| crystal | space group | method | result |
|---|---|---|---|
| monoclinic Hf2NiP | P21/m | DFT (r2SCAN) | mean Bader charge on hafnium atoms 1.53 e; mean Bader charge on nickel atoms -1.40 e; mean Bader charge on phosphorus atoms -1.67 e |
| cubic AuZr2S4 | Fd-3m | DFT (r2SCAN) | mean Bader charge on gold atoms 0.27 e; mean Bader charge on zirconium atoms 2.08 e; mean Bader charge on sulfur atoms -1.11 e |
| orthorhombic Rb2HfS3 | Cmcm | r²SCAN+rVV10 | mean Bader charge on rubidium atoms 0.83 e; mean Bader charge on hafnium atoms 2.15 e; mean Bader charge on sulfur atoms -1.27 e |
| orthorhombic MgPd4Pt | Cmmm | DFT (r2SCAN) | mean Bader charge on magnesium atoms 1.64 e; mean Bader charge on palladium atoms -0.22 e; mean Bader charge on platinum atoms -0.76 e |
| orthorhombic Ta3MoCo2 | Fmm2 | DFT (r2SCAN) | mean Bader charge on tantalum atoms 0.77 e; mean Bader charge on molybdenum atoms 0.02 e; mean Bader charge on cobalt atoms -1.17 e |
| monoclinic Y2Mg3Rh2 | C2/m | DFT (r2SCAN) | mean Bader charge on yttrium atoms 1.55 e; mean Bader charge on magnesium atoms 1.07 e; mean Bader charge on rhodium atoms -3.15 e |
| tetragonal Sr2Au4Ga3Ge | P-4m2 | DFT (r2SCAN) | mean Bader charge on strontium atoms 1.45 e; mean Bader charge on gold atoms -1.01 e; mean Bader charge on gallium atoms 0.36 e; mean Bader charge on germanium atoms 0.06 e |
| tetragonal Ti2Pd3Au | P4mm | DFT (r2SCAN) | mean Bader charge on titanium atoms 1.57 e; mean Bader charge on palladium atoms -0.76 e; mean Bader charge on gold atoms -0.86 e |